Computed values

Task: estimate the r2SCAN with HSE06 band edges result for Fe incorporated on the Mg sublattice (FeMg) in clinopyroxene MgGeO3 (site 4e at 0 0.09 0.25).
Answer: transition level above valence band (+1/0) 2.94 eV and transition level below conduction band (+1/0) 1.65 eV